Relaxed structures from a DFT study of a Ge vacancy near the interface of SiO2 on relaxed Si0.25Ge0.75(001)

They can include metastable forms and reference structures, such as a clean host or a free molecule. Learned potentials proposed many of the starting structures, and made any amorphous part.

A periodic cell (Ge69H4O72Si66, charge -2), relaxed in r2SCAN:
211
Lattice="11.2212 0 0 0 11.2212 0 0.0683 0.5976 30.4881" pbc="T T T"
O 10.643 5.173 0.165
O 3.393 0.142 0.384
O 11.183 0.302 0.395
Ge 6.611 1.221 0.403
Si 6.654 6.544 0.642
Ge 1.689 7.351 0.553
O 5.12 9.466 0.604
Si 4.826 4.924 0.73
Si 10.064 10.395 0.825
Si 9.433 4.361 0.947
Si 0.691 1.592 1.152
Si 5.908 8.517 1.694
Ge 8.395 0.43 1.928
Si 2.688 0.504 1.874
Ge 5.715 3.013 1.876
Ge 2.972 5.826 1.963
Ge 0.15 8.691 1.951
Ge 8.297 5.94 2.229
Ge 9.964 2.419 2.43
Ge 1.417 4.204 3.059
Ge 7.181 9.97 3.24
Ge 4.228 1.687 3.302
Ge 4.434 7.305 3.267
Ge 1.638 10.062 3.328
Ge 9.947 7.3 3.393
Ge 7.099 4.289 3.497
Ge 11.192 0.281 4.488
Ge 5.683 0.154 4.609
Si 8.79 3.034 4.567
Ge 0.195 5.744 4.609
Si 2.86 3.083 4.693
Si 3.043 8.661 4.684
Ge 5.663 5.783 4.77
Si 8.59 8.702 4.762
Ge 7.292 1.559 5.902
Ge 1.49 1.557 5.986
Ge 1.584 7.221 6.007
Si 4.271 4.367 6.103
Si 10.013 4.412 6.06
Ge 7.176 7.226 6.065
Si 4.342 10.027 6.095
Si 10.042 10.041 6.065
Ge 8.602 0.157 7.444
Ge 5.803 2.977 7.37
Ge 2.929 0.202 7.453
Ge 0.142 2.985 7.451
Ge 2.923 5.785 7.487
Ge 8.581 5.778 7.461
Ge 0.14 8.598 7.456
Ge 5.735 8.628 7.473
Ge 4.361 1.603 8.868
Ge 9.935 1.611 8.901
Ge 1.53 4.364 8.915
Ge 7.163 4.361 8.885
Ge 4.309 7.226 8.902
Ge 9.949 7.204 8.915
Ge 1.555 9.989 8.91
Ge 7.17 10.004 8.896
Si 2.968 3.005 10.288
Si 8.56 2.992 10.309
Ge 0.083 5.735 10.332
Ge 5.698 5.768 10.29
Si 2.937 8.605 10.329
Si 8.534 8.606 10.295
Ge 0.106 11.388 10.325
Ge 5.731 11.393 10.32
Ge 1.562 1.62 11.704
Ge 7.165 1.613 11.717
Si 9.904 4.342 11.718
Si 4.293 4.384 11.691
Ge 1.522 7.167 11.694
Ge 7.114 7.206 11.688
Si 4.324 9.98 11.691
Si 9.892 9.973 11.668
Ge 11.242 8.548 13.038
Ge 0.098 3.005 13.147
Ge 5.724 3.062 13.092
Ge 2.891 5.721 13.144
Ge 8.498 5.744 13.081
Ge 5.66 8.581 13.133
Ge 2.971 11.385 13.092
Ge 8.555 11.366 13.121
Ge 1.448 9.957 14.38
Ge 4.396 1.618 14.515
Ge 9.88 7.11 14.528
Ge 7.15 9.933 14.54
Ge 9.909 1.6 14.579
Ge 7.063 4.473 14.612
Ge 4.193 7.195 14.585
Ge 1.493 4.351 14.675
Si 8.469 3.016 15.927
Si 8.539 8.533 15.936
Si 2.703 8.586 15.896
Ge 0.129 11.339 15.923
Si 2.919 2.863 15.984
Ge 5.81 11.385 15.954
Ge 0.058 5.824 16.114
Ge 5.62 5.916 16.086
Ge 3.826 10.369 16.985
Si 2.09 0.851 17.089
Si 10.341 9.524 17.115
Si 7.252 1.577 17.316
Si 4.304 4.284 17.3
Si 0.866 7.837 17.268
Si 7.073 7.379 17.436
Ge 9.92 4.194 17.452
H 10.93 3.146 17.945
O 8.454 0.944 18.286
O 3.361 5.106 18.421
O 7.743 6.247 18.393
Si 5.558 2.675 18.51
O 6.491 8.492 18.524
H 4.032 10.022 18.457
O 9.903 9.968 18.655
O 1.915 0.789 18.759
O 1.03 7.69 18.935
O 4.437 1.562 18.993
Si 8.874 5.452 19.222
Si 8.996 11.099 19.373
O 0.926 5.165 19.52
Si 2.978 1.574 19.695
Si 2.438 4.63 19.662
O 2.369 3.05 19.764
O 9.958 6.545 19.765
O 6.128 3.296 19.899
Si 0.341 6.618 19.937
Si 6.637 9.167 19.991
O 7.664 10.412 20.001
O 9.908 0.611 20.519
O 8.124 4.831 20.541
O 5.176 9.675 20.523
Si 6.645 4.335 20.998
O 2.995 5.15 21.074
O 5.576 5.547 21.113
O 7.176 8.112 21.118
O 3.149 1.035 21.197
O 3.896 7.552 21.416
O 0.691 6.9 21.484
Si 4.166 5.998 21.756
Si 4.378 9.043 21.799
Si 10.492 11.448 21.991
O 3.083 9.896 22.233
O 10.085 9.896 22.179
O 0.884 11.527 22.204
O 6.693 3.542 22.394
Si 2.494 11.408 22.397
Si 6.922 8.13 22.725
Si 0.378 6.65 23.046
O 5.499 8.891 22.987
O 9.762 1.152 23.1
O 6.897 6.606 23.249
O 10.935 5.212 23.407
O 4.059 5.727 23.35
O 10.456 7.676 23.492
O 8.083 8.904 23.525
Si 9.687 9.067 23.499
O 2.981 0.714 23.844
Si 6.396 3.12 23.922
O 1.74 6.854 23.889
O 5.001 2.344 24.129
O 7.533 2.046 24.309
Si 9.12 1.823 24.432
O 9.792 3.26 24.647
Si 3.077 6.227 24.555
Si 10.065 4.837 24.734
Si 7.112 5.955 24.725
O 6.415 4.49 24.799
O 10.164 9.826 24.806
Si 3.936 1.434 24.948
O 8.701 5.705 24.879
O 3.851 7.386 25.372
O 2.699 4.996 25.521
O 9.331 0.878 25.724
O 3.005 2.416 25.831
O 6.459 7.03 25.765
O 10.947 5.136 26.042
O 4.666 11.613 25.964
Si 10.177 10.772 26.089
O 0.49 11.191 26.349
Si 5.066 7.611 26.431
Si 3.089 3.84 26.59
O 5.068 9.178 26.859
O 4.576 4.125 27.138
Si 4.394 10.621 27.248
O 9.593 9.945 27.351
O 2.787 10.517 27.389
Si 10.689 5.082 27.639
O 4.811 6.703 27.738
Si 1.344 11.134 27.73
O 2.155 3.807 27.89
O 9.192 5.628 27.93
O 10.865 3.548 28.176
O 6.747 4.893 28.19
Si 5.162 5.184 28.211
O 1.351 1.397 28.337
O 0.547 6.081 28.32
Si 1.063 2.938 28.719
O 0.598 10.092 28.712
O 4.927 11.181 28.679
Si 10.274 9.579 28.791
Si 7.986 5.533 29.005
O 10.295 8.019 29.174
H 7.226 2.363 29.57
O 7.467 6.959 29.618
O 4.527 5.007 29.673
Si 0.169 6.895 29.693
O 9.476 10.404 29.915
O 8.452 4.551 30.206
O 1.145 3.137 30.319
H 2.664 8.925 30.29
Si 4.933 11.473 30.321

A periodic cell (Ge69H4O72Si66, charge +1, net moment 1 μB), relaxed in r2SCAN:
211
Lattice="11.2212 0 0 0 11.2212 0 0.0683 0.5976 30.4881" pbc="T T T"
O 10.607 5.613 0.105
Ge 1.694 7.519 0.396
O 3.548 11.211 0.437
O 11.089 0.589 0.512
Ge 6.633 1.218 0.527
O 5.312 9.342 0.496
Si 4.808 4.844 0.679
Si 6.704 6.412 0.704
Si 10.09 10.548 0.837
Si 9.661 4.561 0.907
Si 0.993 1.712 0.966
Si 5.893 8.395 1.701
Si 2.755 0.454 1.825
Ge 2.942 5.898 1.769
Ge 0.137 8.731 1.898
Ge 8.306 0.245 2.05
Ge 5.65 2.99 1.959
Ge 11.063 3.283 2.355
Ge 8.321 5.788 2.351
Ge 4.323 7.25 3.253
Ge 9.856 7.385 3.33
Ge 7.051 9.837 3.3
Ge 1.601 10.072 3.293
Ge 4.063 1.751 3.351
Ge 9.698 1.624 3.517
Ge 7.033 4.199 3.608
Ge 0.6 4.726 4.408
Ge 0.032 0.142 4.735
Ge 5.514 0.113 4.692
Si 2.911 8.584 4.673
Ge 5.55 5.722 4.785
Si 8.463 8.614 4.849
Si 2.653 3.106 4.881
Si 8.408 2.883 5.017
Ge 1.431 7.027 5.84
Si 9.971 4.229 6.112
Ge 7.074 7.115 6.122
Si 4.216 9.911 6.136
Ge 6.961 1.435 6.195
Ge 1.435 1.518 6.198
Si 4.167 4.339 6.192
Si 9.86 9.968 6.154
Ge 0.022 8.453 7.42
Ge 2.774 5.73 7.525
Ge 8.555 5.698 7.472
Ge 5.636 8.537 7.522
Ge 5.577 2.913 7.561
Ge 11.225 2.869 7.627
Ge 2.858 11.291 7.562
Ge 8.451 11.298 7.585
Ge 7.098 4.286 8.918
Ge 4.197 7.158 8.943
Ge 1.447 9.846 8.935
Ge 4.2 1.524 9.013
Ge 9.813 1.488 9.034
Ge 1.423 4.303 8.988
Ge 9.844 7.134 8.958
Ge 7.043 9.899 8.989
Ge 5.621 5.691 10.318
Si 2.838 2.943 10.391
Si 8.458 2.92 10.384
Ge 11.213 5.69 10.391
Si 2.846 8.522 10.385
Si 8.437 8.524 10.361
Ge 5.639 11.326 10.406
Ge 11.242 11.261 10.389
Si 4.222 4.317 11.74
Ge 7.019 7.131 11.735
Si 4.226 9.914 11.744
Si 9.798 9.887 11.733
Ge 1.453 1.539 11.766
Ge 7.074 1.556 11.792
Si 9.813 4.284 11.767
Ge 1.444 7.1 11.755
Ge 8.412 5.682 13.127
Ge 11.174 8.486 13.092
Ge 2.902 11.34 13.142
Ge 11.234 2.947 13.194
Ge 5.651 3.012 13.16
Ge 2.834 5.664 13.188
Ge 5.584 8.524 13.17
Ge 8.485 11.314 13.173
Ge 1.382 9.917 14.411
Ge 4.33 1.565 14.572
Ge 9.838 1.556 14.628
Ge 9.817 7.042 14.553
Ge 4.138 7.142 14.623
Ge 7.076 9.879 14.569
Ge 1.445 4.289 14.705
Ge 6.995 4.429 14.674
Si 8.498 8.492 15.931
Si 2.663 8.558 15.902
Si 2.878 2.832 16.037
Si 8.429 2.992 15.972
Ge 0.085 11.309 15.951
Ge 5.755 11.333 15.995
Ge 11.237 5.769 16.12
Ge 5.568 5.891 16.139
Ge 3.768 10.329 17.027
Si 2.042 0.825 17.131
Si 10.304 9.478 17.106
Si 0.834 7.799 17.24
Si 7.222 1.529 17.333
Si 4.265 4.265 17.366
Si 7.055 7.366 17.449
Ge 9.904 4.168 17.488
H 10.923 3.12 17.959
O 8.453 0.89 18.249
O 7.744 6.24 18.388
Si 5.551 2.644 18.542
O 3.309 5.071 18.475
O 6.498 8.52 18.489
H 3.975 9.963 18.493
O 9.888 9.911 18.644
O 1.871 0.787 18.79
O 1.032 7.677 18.885
O 4.382 1.569 18.975
Si 8.889 5.475 19.233
Si 9.02 11.077 19.363
O 0.908 5.198 19.642
Si 2.945 1.572 19.723
Si 2.407 4.621 19.749
O 2.314 3.038 19.831
O 9.958 6.585 19.763
O 6.202 3.198 19.917
Si 0.339 6.681 19.962
Si 6.661 9.171 19.973
O 7.697 10.406 20.017
O 9.983 0.612 20.445
O 8.163 4.809 20.528
O 5.213 9.697 20.508
Si 6.696 4.287 20.987
O 5.604 5.481 21.023
O 7.189 8.059 21.045
O 3.013 5.134 21.143
O 3.19 1.003 21.197
O 3.967 7.535 21.313
O 0.693 7.138 21.464
Si 4.239 5.994 21.709
Si 4.426 9.017 21.765
Si 10.553 11.476 21.934
O 3.132 9.852 22.233
O 10.047 9.96 22.156
O 0.941 11.473 22.196
O 6.778 3.535 22.398
Si 2.55 11.364 22.396
Si 6.961 8.048 22.653
O 5.551 8.826 22.946
O 9.875 1.254 23.005
Si 0.522 6.888 23.048
O 6.914 6.524 23.178
O 4.238 5.808 23.318
O 11.033 5.472 23.365
O 8.158 8.741 23.455
Si 9.701 9.162 23.506
O 10.759 7.981 23.686
O 3.077 0.684 23.83
O 1.944 6.974 23.799
Si 6.53 3.096 23.926
O 5.13 2.323 24.125
O 7.662 2.012 24.312
Si 9.273 1.979 24.317
O 9.782 3.489 24.325
Si 3.223 6.285 24.491
Si 10.134 5.011 24.627
Si 7.198 5.966 24.677
O 6.602 4.461 24.818
O 9.847 10.093 24.783
Si 4.05 1.411 24.906
O 8.802 5.9 24.851
O 2.81 4.993 25.36
O 3.942 7.373 25.445
O 9.74 1.266 25.694
O 6.545 7.027 25.73
O 3.134 2.413 25.786
O 4.763 11.595 25.95
O 10.992 5.13 25.989
Si 10.263 10.998 26.01
O 0.652 11.022 26.198
Si 3.225 3.879 26.442
Si 5.191 7.603 26.448
O 5.193 9.168 26.895
O 4.696 4.173 27.049
Si 4.514 10.612 27.228
O 9.61 10.353 27.349
O 2.91 10.503 27.426
Si 10.75 5.134 27.575
Si 1.456 11.152 27.598
O 2.244 3.927 27.709
O 5.02 6.704 27.791
O 9.245 5.63 27.932
O 1.421 1.466 28.074
O 10.981 3.64 28.194
Si 5.271 5.151 28.191
O 0.561 6.21 28.23
O 6.838 4.767 28.335
Si 1.22 2.996 28.518
Si 10.306 9.847 28.712
O 0.651 10.289 28.712
O 5.06 11.198 28.666
O 10.291 8.253 28.944
Si 8.104 5.45 29.054
Si 0.16 7.159 29.483
O 4.563 4.929 29.632
O 7.57 6.854 29.732
H 7.403 2.39 29.793
O 9.539 10.582 29.928
O 1.515 3.106 30.104
O 8.717 4.516 30.256
Si 5.073 11.383 30.296
H 2.732 9.171 30.354

A periodic cell (Ge69H4O72Si66, charge -4), relaxed in r2SCAN:
211
Lattice="11.2212 0 0 0 11.2212 0 0.0683 0.5976 30.4881" pbc="T T T"
O 10.583 5.532 0.067
O 11.125 0.409 0.363
O 3.554 11.155 0.436
O 5.356 9.307 0.471
Ge 6.679 1.2 0.557
Ge 1.692 7.444 0.579
Si 4.829 4.852 0.758
Si 6.713 6.408 0.772
Si 0.974 1.55 0.892
Si 10.108 10.433 0.875
Si 9.655 4.516 0.956
Si 5.878 8.378 1.748
Si 2.751 0.388 1.854
Ge 2.938 5.798 1.931
Ge 5.687 2.969 1.992
Ge 0.084 8.691 2.02
Ge 8.356 0.219 2.092
Ge 11.101 3.122 2.215
Ge 8.37 5.822 2.381
Ge 4.291 7.311 3.33
Ge 7.037 9.828 3.343
Ge 4.171 1.607 3.352
Ge 1.637 10.01 3.37
Ge 1.446 4.561 3.511
Ge 9.73 1.641 3.572
Ge 7.069 4.225 3.626
Ge 9.992 7.247 3.578
Ge 5.543 11.271 4.716
Ge 0.038 0.125 4.766
Si 2.843 3.03 4.769
Ge 5.562 5.744 4.805
Si 8.493 8.631 4.822
Si 2.705 8.403 4.858
Si 8.496 3.008 5.066
Ge 0.491 6.255 5.229
Ge 1.435 1.61 6.141
Si 9.984 4.514 6.142
Ge 7.071 7.175 6.146
Si 4.131 9.876 6.083
Ge 7 1.503 6.162
Si 4.145 4.393 6.224
Si 9.87 9.954 6.215
Ge 2.577 5.914 7.277
Ge 0.139 8.367 7.302
Ge 5.586 2.958 7.534
Ge 5.575 8.571 7.516
Ge 2.819 11.325 7.519
Ge 0.019 3.025 7.562
Ge 8.491 5.761 7.567
Ge 8.45 11.351 7.559
Ge 1.505 4.397 8.935
Ge 4.114 7.11 8.863
Ge 1.367 9.872 8.892
Ge 4.179 1.56 8.97
Ge 9.841 1.579 8.966
Ge 7.047 4.34 8.957
Ge 9.852 7.258 8.95
Ge 7.027 9.935 8.959
Ge 11.208 5.735 10.328
Ge 5.566 5.756 10.317
Si 2.835 8.567 10.315
Si 2.823 2.988 10.37
Si 8.466 2.973 10.361
Si 8.412 8.574 10.37
Ge 0.025 11.337 10.354
Ge 5.615 11.362 10.369
Si 9.823 4.343 11.744
Si 4.199 4.359 11.732
Ge 1.433 7.148 11.707
Ge 6.992 7.172 11.732
Si 4.206 9.94 11.715
Si 9.789 9.958 11.706
Ge 1.445 1.591 11.758
Ge 7.066 1.592 11.755
Ge 5.639 3.05 13.135
Ge 8.412 5.731 13.112
Ge 11.169 8.539 13.055
Ge 2.888 11.372 13.123
Ge 11.236 3.008 13.182
Ge 2.81 5.714 13.17
Ge 5.562 8.563 13.162
Ge 8.47 11.361 13.158
Ge 1.377 9.945 14.404
Ge 9.824 7.094 14.534
Ge 4.323 1.601 14.558
Ge 9.833 1.604 14.606
Ge 4.117 7.186 14.619
Ge 7.068 9.912 14.558
Ge 1.434 4.34 14.702
Ge 6.989 4.459 14.654
Si 8.503 8.531 15.928
Si 2.643 8.586 15.923
Ge 0.073 11.35 15.943
Si 2.869 2.873 16.035
Si 8.412 3.014 15.968
Ge 5.753 11.365 15.991
Ge 11.24 5.834 16.122
Ge 5.558 5.926 16.129
Ge 3.756 10.368 17.026
Si 2.03 0.862 17.121
Si 10.306 9.516 17.109
Si 7.213 1.551 17.335
Si 0.816 7.842 17.266
Si 4.261 4.298 17.365
Si 7.055 7.395 17.425
Ge 9.886 4.222 17.459
H 10.893 3.19 17.998
O 8.417 0.937 18.332
O 7.725 6.309 18.442
Si 5.548 2.677 18.519
O 3.316 5.072 18.534
O 6.492 8.563 18.483
H 3.941 10.022 18.506
O 9.897 9.954 18.667
O 1.856 0.82 18.803
O 1.02 7.714 18.935
O 4.376 1.614 18.997
Si 8.883 5.5 19.217
Si 9.019 11.099 19.384
Si 2.938 1.589 19.722
O 0.905 5.218 19.696
Si 2.398 4.626 19.782
O 9.945 6.595 19.817
O 2.294 3.045 19.917
O 6.195 3.192 19.93
Si 0.326 6.704 19.982
Si 6.67 9.174 19.963
O 7.728 10.389 20.08
O 9.981 0.624 20.493
O 8.161 4.824 20.527
O 5.234 9.714 20.534
Si 6.709 4.277 20.98
O 7.16 8.024 21.024
O 5.598 5.455 21.059
O 3.204 0.988 21.193
O 2.995 5.14 21.191
O 3.978 7.531 21.298
O 0.673 7.157 21.5
Si 4.236 5.993 21.722
Si 4.44 9.008 21.762
Si 10.575 11.479 21.96
O 3.149 9.84 22.245
O 10.077 9.963 22.194
O 0.966 11.465 22.215
O 6.838 3.519 22.396
Si 2.578 11.359 22.397
Si 6.956 8.002 22.629
O 5.555 8.789 22.95
O 9.93 1.257 23.053
Si 0.518 6.899 23.079
O 6.926 6.486 23.174
O 4.246 5.845 23.335
O 11.028 5.485 23.403
O 8.165 8.695 23.404
Si 9.689 9.154 23.524
O 10.77 7.998 23.741
O 3.112 0.672 23.831
O 1.945 6.987 23.818
Si 6.575 3.075 23.916
O 5.198 2.255 24.078
O 7.727 2.025 24.341
Si 9.338 1.969 24.378
O 9.868 3.471 24.405
Si 3.23 6.306 24.514
Si 10.158 5.014 24.688
Si 7.19 5.944 24.685
O 6.589 4.438 24.811
O 9.71 10.086 24.804
Si 4.099 1.398 24.904
O 8.791 5.862 24.86
O 2.827 5.007 25.364
O 3.942 7.401 25.456
O 9.786 1.225 25.739
O 3.209 2.452 25.729
O 6.533 7.021 25.709
O 11.007 5.191 26.033
Si 10.243 10.924 26.044
O 4.797 11.595 25.957
O 0.638 10.848 26.134
Si 3.255 3.892 26.453
Si 5.197 7.609 26.469
O 5.224 9.178 26.876
O 4.706 4.207 27.073
Si 4.531 10.614 27.256
O 9.609 10.292 27.38
O 2.918 10.48 27.355
Si 1.444 11.086 27.537
Si 10.768 5.141 27.639
O 2.232 3.882 27.667
O 1.362 1.438 27.835
O 5.022 6.713 27.793
O 9.254 5.617 27.957
O 10.983 3.608 28.16
O 6.859 4.793 28.31
Si 5.29 5.167 28.25
O 0.621 6.169 28.276
Si 1.209 2.919 28.458
O 0.66 10.278 28.686
O 5.054 11.194 28.674
Si 10.325 9.784 28.758
O 10.377 8.191 28.911
Si 8.11 5.459 29.105
Si 0.23 7.118 29.566
O 4.576 4.952 29.666
O 7.557 6.855 29.741
H 7.399 2.309 29.757
O 1.578 2.901 30.004
O 9.513 10.469 29.951
O 8.693 4.492 30.274
Si 5.101 11.368 30.348
H 2.737 9.041 30.438

A periodic cell (Ge69H4O72Si66, charge +1, net moment 1 μB), relaxed in HSE06:
211
Lattice="11.2212 0 0 0 11.2212 0 0.0683 0.5976 30.4881" pbc="T T T"
O 10.609 5.608 0.122
Ge 1.689 7.51 0.409
O 3.548 11.218 0.418
Ge 6.673 1.197 0.494
O 5.296 9.354 0.505
O 11.118 0.635 0.615
Si 4.789 4.833 0.664
Si 6.656 6.397 0.671
Si 9.659 4.575 0.939
Si 10.135 10.559 0.858
Si 1.02 1.765 1.03
Si 5.886 8.384 1.68
Si 2.77 0.425 1.823
Ge 2.938 5.881 1.768
Ge 5.698 2.98 1.907
Ge 0.115 8.714 1.894
Ge 8.335 0.248 2.047
Ge 8.247 5.811 2.308
Ge 11.128 3.386 2.475
Ge 4.322 7.244 3.245
Ge 4.227 1.607 3.293
Ge 9.877 7.274 3.334
Ge 7.1 9.795 3.277
Ge 1.599 10.035 3.287
Ge 9.72 1.664 3.521
Ge 7.036 4.185 3.581
Ge 11.176 5.433 4.448
Ge 0.017 0.113 4.699
Si 2.902 8.561 4.681
Ge 5.599 11.226 4.683
Ge 5.57 5.722 4.752
Si 8.494 8.568 4.811
Si 2.989 2.781 4.946
Si 8.384 2.885 5.016
Ge 1.452 6.995 5.893
Ge 7.058 7.134 6.114
Si 4.203 9.901 6.122
Si 9.865 9.935 6.133
Ge 6.97 1.406 6.187
Ge 1.386 1.524 6.151
Si 9.827 4.315 6.162
Si 4.195 4.358 6.175
Ge 0.026 8.439 7.417
Ge 2.788 5.724 7.528
Ge 8.456 5.732 7.543
Ge 5.628 8.549 7.52
Ge 2.855 11.297 7.547
Ge 5.583 2.875 7.553
Ge 11.225 2.954 7.565
Ge 8.473 11.285 7.568
Ge 4.203 7.152 8.94
Ge 1.423 9.848 8.924
Ge 4.178 1.527 9.01
Ge 9.83 1.525 8.981
Ge 1.426 4.317 8.99
Ge 7.049 4.293 8.954
Ge 9.829 7.151 8.968
Ge 7.043 9.909 8.979
Ge 5.594 5.704 10.343
Si 8.458 2.924 10.364
Si 2.824 2.95 10.389
Ge 11.205 5.702 10.384
Si 2.846 8.53 10.366
Si 8.428 8.541 10.366
Ge 5.636 11.331 10.395
Ge 11.237 11.289 10.363
Si 4.201 4.324 11.747
Ge 1.438 7.115 11.746
Ge 7.016 7.138 11.739
Si 4.221 9.915 11.731
Si 9.792 9.913 11.718
Ge 1.447 1.543 11.764
Ge 7.073 1.565 11.778
Si 9.807 4.291 11.754
Ge 5.647 3.022 13.146
Ge 8.412 5.688 13.121
Ge 11.167 8.507 13.077
Ge 2.901 11.342 13.133
Ge 11.227 2.958 13.182
Ge 2.82 5.677 13.187
Ge 5.576 8.532 13.167
Ge 8.479 11.326 13.165
Ge 1.38 9.924 14.405
Ge 9.813 7.058 14.543
Ge 4.331 1.57 14.559
Ge 9.831 1.567 14.62
Ge 4.129 7.153 14.625
Ge 7.072 9.888 14.562
Ge 1.431 4.303 14.7
Ge 6.991 4.435 14.665
Si 8.493 8.503 15.925
Si 2.65 8.567 15.904
Ge 0.084 11.321 15.935
Si 2.874 2.84 16.013
Si 8.424 2.998 15.965
Ge 5.752 11.344 15.987
Ge 11.225 5.784 16.113
Ge 5.571 5.898 16.131
Ge 3.763 10.342 17.018
Si 2.043 0.841 17.113
Si 10.3 9.494 17.093
Si 0.818 7.807 17.241
Si 7.218 1.541 17.33
Si 4.262 4.263 17.341
Si 7.061 7.368 17.447
Ge 9.906 4.168 17.475
H 10.93 3.117 17.932
O 8.441 0.913 18.258
O 3.315 5.069 18.45
O 7.767 6.241 18.366
Si 5.536 2.648 18.523
O 6.503 8.507 18.499
H 3.968 9.974 18.485
O 9.881 9.939 18.623
O 1.865 0.816 18.768
O 4.376 1.566 18.95
O 1.006 7.676 18.886
Si 8.889 5.461 19.224
Si 9.013 11.091 19.358
O 0.92 5.192 19.61
Si 2.945 1.579 19.707
Si 2.42 4.629 19.728
O 2.337 3.05 19.832
O 9.958 6.554 19.778
O 6.157 3.223 19.898
Si 0.338 6.662 19.958
Si 6.662 9.175 19.973
O 7.692 10.412 20
O 9.973 0.609 20.452
O 8.145 4.79 20.502
O 5.211 9.698 20.497
Si 6.679 4.285 20.975
O 5.609 5.492 21.049
O 3.022 5.161 21.113
O 7.197 8.09 21.063
O 3.188 1.005 21.177
O 3.98 7.55 21.336
O 0.703 7.086 21.465
Si 4.237 6.007 21.716
Si 4.432 9.037 21.766
Si 10.556 11.48 21.936
O 3.135 9.87 22.224
O 10.076 9.961 22.168
O 0.944 11.495 22.186
O 6.765 3.515 22.373
Si 2.551 11.38 22.384
Si 6.964 8.095 22.669
O 5.555 8.873 22.947
O 9.872 1.246 23.01
Si 0.51 6.847 23.047
O 6.918 6.572 23.192
O 4.205 5.803 23.32
O 11.037 5.428 23.378
O 8.152 8.806 23.469
Si 9.714 9.156 23.508
O 10.708 7.921 23.641
O 3.076 0.697 23.817
O 1.915 6.961 23.827
Si 6.52 3.097 23.905
O 5.129 2.317 24.121
O 7.655 2.022 24.293
Si 9.261 1.962 24.32
O 9.8 3.457 24.368
Si 3.203 6.273 24.504
Si 10.133 4.986 24.642
Si 7.195 5.97 24.67
O 6.585 4.47 24.779
O 8.794 5.868 24.843
O 9.943 10.041 24.802
Si 4.05 1.407 24.902
O 2.803 4.981 25.377
O 3.938 7.352 25.454
O 9.682 1.217 25.69
O 6.544 7.018 25.735
O 3.144 2.406 25.792
O 4.76 11.581 25.938
O 10.978 5.13 26.006
Si 10.272 10.983 26.024
O 0.653 11.089 26.232
Si 3.228 3.868 26.454
Si 5.19 7.589 26.451
O 5.18 9.155 26.893
O 4.702 4.166 27.049
Si 4.514 10.605 27.221
O 9.625 10.327 27.357
O 2.912 10.516 27.427
Si 10.742 5.127 27.59
Si 1.466 11.169 27.625
O 2.263 3.909 27.732
O 5.037 6.688 27.793
O 9.232 5.597 27.948
O 1.441 1.464 28.154
O 11.001 3.639 28.207
Si 5.274 5.135 28.198
O 0.536 6.222 28.238
O 6.83 4.726 28.374
Si 1.233 3.002 28.559
Si 10.32 9.856 28.73
O 0.67 10.268 28.712
O 5.068 11.187 28.657
O 10.281 8.27 28.997
Si 8.101 5.419 29.077
Si 0.148 7.16 29.5
O 4.535 4.92 29.622
H 7.445 2.344 29.748
O 7.555 6.827 29.72
O 9.584 10.654 29.923
O 1.503 3.145 30.149
O 8.738 4.502 30.281
Si 5.074 11.384 30.283
H 2.746 9.143 30.365
